Formula, Space group, Functional, Remark, Result
Cu2Ga2SeS3, "C2, No. 5", r2SCAN, signs depend on the cell's orientation, e14 coefficient 0.02 C/m2; e16 coefficient -0.03 C/m2; e21 coefficient 0.00 C/m2; e22 coefficient 0.04 C/m2; e23 coefficient 0.11 C/m2; e25 coefficient 0.02 C/m2
ZnAl2GeN4, "I-42m, No. 121", r2SCAN, signs depend on the cell's orientation, e14 coefficient -0.40 C/m2; e36 coefficient -0.45 C/m2
RbZn2(BO3)Cl2, "R32, No. 155", r2SCAN, signs depend on the cell's orientation, e11 coefficient -0.12 C/m2; e14 coefficient 0.02 C/m2
C3H9Cl3GaOP, "Cc, No. 9", r²SCAN+rVV10 and r²SCAN, signs depend on the cell's orientation, e11 coefficient 0.15 C/m2; e12 coefficient 0.03 C/m2; e13 coefficient 0.00 C/m2; e15 coefficient -0.02 C/m2; e24 coefficient -0.07 C/m2; e26 coefficient 0.03 C/m2
Zn2SeS, "R3m, No. 160", r2SCAN, signs depend on the cell's orientation, e15 coefficient -0.03 C/m2; e22 coefficient -0.04 C/m2; e31 coefficient -0.02 C/m2; e33 coefficient 0.08 C/m2
Ge7Si9, Pm, r2SCAN, signs depend on the cell's orientation, e31 coefficient 0.00 C/m2; e32 coefficient 0.00 C/m2; e33 coefficient 0.00 C/m2; e35 coefficient 0.00 C/m2
AgBS2, "R3c, No. 161", r2SCAN, signs depend on the cell's orientation, e15 coefficient 0.01 C/m2; e22 coefficient 0.11 C/m2; e31 coefficient -0.03 C/m2; e33 coefficient 0.12 C/m2
Mg2InVO6, "R3, No. 146", r2SCAN, signs depend on the cell's orientation, e11 coefficient -0.69 C/m2; e14 coefficient 0.28 C/m2; e15 coefficient 1.57 C/m2; e22 coefficient 0.59 C/m2; e31 coefficient 0.99 C/m2; e33 coefficient 1.24 C/m2